{"formula": "amorphous In-Ga-Zn-O (In:Ga:Zn = 3:2:1)", "case": "Ga atom (with a share of the trapped electrons; neighbours O at 1.92, 1.95 and 2.04 Å; nearest metal In at 2.70 Å; 4.02 Å from the defect) at interstitial H (charge -1; as a hydroxyl; nearest metals Ga at 2.3 Å, In at 2.3 Å, In at 2.6 Å, In at 2.9 Å and Ga at 2.9 Å)", "xc": "r2SCAN meta-GGA", "remark": "such values missed their lab check; a learned potential made the glass; it may ionize in a larger cell; metals trap two of the electrons, and in HSE06 such forms are almost never as stable as charge +1", "⁷¹Ga QCC (C_Q) [MHz]": -19.3, "electric field gradient asymmetry parameter": 0.75}
{"formula": "amorphous Ga-Zn-O with Ga:Zn = 1:2", "case": "Ga atom (with a share of the trapped electrons; neighbours O at 1.86, 1.87 and 1.92 Å; nearest metal Ga at 2.62 Å; 1.56 Å from the defect) at an O vacancy (charge 0; the missing O was bonded to 3 Ga and 1 Zn; nearest metals Ga at 1.6 Å, Ga at 1.7 Å, Ga at 2.1 Å, Zn at 2.4 Å and Ga at 3.1 Å)", "xc": "HSE06 on r2SCAN geometries", "remark": "such values missed their lab check; a learned potential made the glass", "⁷¹Ga QCC (C_Q) [MHz]": -12.4, "electric field gradient asymmetry parameter": 0.58}